crystal; space group; method; states at Fermi level with spin-orbit coupling [per eV per atom]
Ca5Au2Sb; I4/mcm; DFT (r2SCAN); 0.54
orthorhombic Ni13Yb4C4; Cmmm, No. 65; DFT (r2SCAN); 1.37